{"formula": "Ti-Fe-Pt compound Ti3Fe8Pt", "sg": "P3m1", "case": "neutral Fe vacancy (site 2 of 4), 36-atom simulation cell", "xc": "SOGGA", "remark": "doubtful", "mean density of states in a window of roughly ±0.4 eV centred on EF [states/eV per atom]": 1.099, "spin polarization near EF [%]": -20.39, "net spin magnetisation per cell [μB]": 40.21, "maximum spin magnetic moment on a single atom [μB]": 2.241}